Formula; Symmetry; Case; Theory; Result
FeRhCoSi; F-43m; -; LDA; "density of states within about 0.2 eV of the Fermi level 1.511 states/eV per atom; mean Fermi velocity 1.905 10⁵ m/s; spin polarisation near the Fermi level -70.09 %; largest spin moment on one atom 2.704 μB"
MgCa4; I4/m, tetragonal; -; r²SCAN; density of states within about 0.2 eV of the Fermi level 1.073 states/eV per atom
Ga2ZnMgSr; I-4m2, tetragonal; under 4 GPa; optB88-vdW; density of states within about 0.2 eV of the Fermi level 0.406 states/eV per atom
Co2HfSi2; I4/mmm; +1.5% biaxial strain in the (100) plane, other dimensions held; optB88-vdW; "density of states within about 0.2 eV of the Fermi level 0.554 states/eV per atom; energy relative to the unstrained cell 7.933 meV/atom; mean in-plane stress, positive in tension 6.149 GPa"